{"compound": "tetragonal NaLiGa2Te4", "space_group": "I-4", "method": "DFT-HSE06", "remark": "doubtful: it includes the strain energy of another functional's geometry", "energy of mixing from LiGaTe2 and NaGaTe2 in the I-42d structure [meV/atom]": 15.82}